Computed values

* Zn2CdIn3P3Se3 (space group Cm): LDA (remark: doubtful: it includes the strain energy of another functional's geometry) energy of mixing from CdInPSe and ZnInPSe in the R3m structure -2.52 meV/atom
* CoFeSrSi$_2$ (space group I-4m2, No. 119), (100)-oriented surface, 11.9 Å thick film: PBEsol net magnetic moment 0.1 μB/atom
* Pd$_4$Sc$_5$Ge$_6$ (space group C2/m, No. 12), neutral Ne interstitial, supercell of 30 atoms: r2SCAN largest shift of a host atom 0.466 Å
* AlGaP$_2$ (space group R-3m, No. 166): r2SCAN lattice constant a 3.852 Å, lattice constant c 38.79 Å
* AgCu2 (space group Cm), Fe substituting for Cu (site 3 of 6), 1 in 24: vdW-DF2 density of states within about 0.4 eV of the Fermi level 0.355 states/eV per atom, spin polarisation near the Fermi level -17.17 %, net spin moment of the cell 2.439 μB, largest spin moment on one atom 2.540 μB
* Ga6AlN7 (space group Cm), neutral Ga-on-N antisite (site 2 of 7), 28-atom cell: DD-r2SCANH (remark: doubtful: the moment doesn't fit the electron count, so bands are partly filled on this k-mesh) calculated widest gap near the Fermi level 1.354 eV, calculated gap between filled and empty levels 0.000 eV, net spin moment of the cell 1 μB, largest spin moment on one atom 0.171 μB
* VNb$_2$O$_6$ (space group P4$_2$/mnm, No. 136), substitutional Ta impurity at the vanadium site, substituted fraction x = 1/4: r2SCAN (remark: not the ground state; doubtful) density of states within about 0.4 eV of the Fermi level 0.330 states/eV per atom, spin polarisation near the Fermi level 27.69 %, net spin moment of the cell 7.821 μB
* Pt$_3$V$_2$ (space group I4/mmm, No. 139), neutral Pt on the vanadium site, supercell of 25 atoms: r2SCAN density of states within about 0.4 eV of the Fermi level 0.832 states/eV per atom
* Sn$_7$CdO$_8$ (space group Pmm2, No. 25), two-dimensional crystal, 1 layer thick: r2SCAN+rVV10 cleavage energy 0.6 J/m2
* Pb$_2$SiGeO$_6$ (space group Fm-3m, No. 225): r2SCAN volume 11 Å³/atom
* CdBa, (110) thin film, ca. 9 Å thick, outermost barium exchanged for calcium: HSE06 calculated band gap 0.0 eV
* Hf$_2$ScBa$_3$O$_9$ (space group P-3m1, No. 164), neutral N interstitial, supercell of 30 atoms: HSE06 (remark: doubtful: the average over energy may be far from the value at the Fermi level itself, and can even change the other way) density of states within about 0.4 eV of the Fermi level 0.090 states/eV per atom
* Ga$_4$In$_4$Se$_5$Te$_3$ (space group Pm, No. 6), substitutional Sb impurity at the Te site (site 3 of 3), substituted fraction x = 1/6: r2SCAN+D3(BJ) calculated gap between filled and empty levels 0.000 eV
* Zn$_5$MgSSe$_5$ (space group Pm, No. 6), neutral Zn monovacancy (site 1 of 5), supercell of 24 atoms: PBEsol (remark: doubtful) net spin moment of the cell 0.169 μB, largest spin moment on one atom 0.036 μB
* IrIn (space group C2/m): r2SCAN+SOC density of states within about 0.2 eV of the Fermi level 0.590 states/eV per atom
* ZnCd$_5$STe$_5$ (space group Pmm2, No. 25), neutral Cd self-interstitial, supercell of 24 atoms: PBEsol calculated gap between filled and empty levels 0.000 eV
* TiZrGe (space group Ima2, No. 46): AM05 density of states within about 0.4 eV of the Fermi level 0.697 states/eV per atom
* Ag$_4$Y$_3$Mg (space group P4/mmm, No. 123), neutral Ag monovacancy, supercell of 32 atoms: rev-vdW-DF2 density of states within about 0.4 eV of the Fermi level 0.798 states/eV per atom
* MnFrBr$_3$ (space group P6$_3$/mmc, No. 194), neutral Fr monovacancy, supercell of 30 atoms: HSE06 (remark: not the ground state) calculated widest gap near the Fermi level 3.392 eV, net spin moment of the cell 29 μB, largest spin moment on one atom 4.499 μB
* Nb$_3$ZrC$_3$ (space group R3m, No. 160), (11-20)-oriented surface, 6.3 Å thick film: HSE06 work function 3.3 eV
* CuRu$_2$NbTa$_2$ (space group P4mm, No. 99), (110)-oriented surface, 8.5 Å thick film: HSE06 work function 4.4 eV
* Zn$_3$Mg$_3$Hg$_2$Cd$_2$Se$_{10}$ (space group Pm, No. 6): PET-OMAD-S (machine-learned potential) formation energy -0.7 eV/atom
* In$_3$La$_4$ (space group R-3, No. 148), (10-10)-oriented surface, 8.4 Å thick film: r2SCAN surface energy 0.8 J/m2
* Fe$_3$Tl$_2$S$_4$ (space group C2/m, No. 12): LDA density of states within about 0.4 eV of the Fermi level 0.787 states/eV per atom
* VGe (space group P2$_1$3, No. 198), (001)-oriented surface, 9.6 Å thick film: r2SCAN mean distance to the nearest neighbour 2.459 Å, distance between the film's outermost nuclei 8.188 Å, shortest distance between two atoms 2.369 Å
* 1T-TiSe$_2$: r2SCAN+D3(BJ) density of states within about 0.4 eV of the Fermi level 0.290 states/eV per atom
* Al$_5$Co$_4$Ta (space group P4/mmm, No. 123): vdW-DF (remark: doubtful: it includes the strain energy of another functional's geometry) formation energy -0.5 eV/atom
* MgCo3O6 (space group C2/m), Rh substituting for Co (site 1 of 2), 1 in 9: r2SCAN+rVV10 substitution energy 1.5 eV
* FeMnSi (space group P-62m, No. 189), (10-10)-oriented surface, 5.5 Å thick film: HSE06 density of states within about 0.2 eV of the Fermi level 0.235 states/eV per atom, spin polarisation near the Fermi level 27.77 %, largest spin moment on one atom 3.829 μB
* VO$_2$ (space group Cmcm, No. 63), (110)-oriented surface, 4.7 Å thick film: WC density of states within about 0.2 eV of the Fermi level 0.575 states/eV per atom, spin polarisation near the Fermi level 100 %, largest spin moment on one atom 1.624 μB
* MgSc2Sn2 (space group P4/mbm): r2SCAN lattice constant a 7.446 Å, lattice constant c 4.204 Å, density 5.011 g/cm³, mean distance to the nearest neighbour 2.876 Å, shortest distance between two atoms 2.808 Å
* ZnIr$_6$Ti$_5$ (space group C2/m, No. 12), neutral Zn on the Ir site (next to 4 Ir, 6 Ti and 2 Zn), 24-atom simulation cell, with respect to the elemental phases: rev-vdW-DF2 (remark: doubtful: it includes the strain energy of another functional's geometry) formation energy 1.3 eV